Simulation summary

Sc4CuAg3O8 (R-3m) by DFT-r2SCAN => effective mass of electrons 0.63 m0